Compound, Space group, Case, Functional, Remark, Isotropic ¹⁷O hyperfine coupling a [MHz], Axial ¹⁷O hyperfine coupling b (A∥ = a + 2b) [MHz], Quadrupole coupling eQVzz/h of ¹⁷O [MHz], Net spin on the atom (in its Voronoi cell) [electrons]
α-quartz silica, P3221, "interstitial carbon atom, charge +1, spin 1/2, about C1 symmetry, nucleus: O with 2 Si at 1.58 to 1.64 Å, 3.03 Å from the atom with the most spin", DD-PBE0 on HSE06 geometries, "a lower, rearranged state exists", -10.4, -3.74, -5.55, 0.018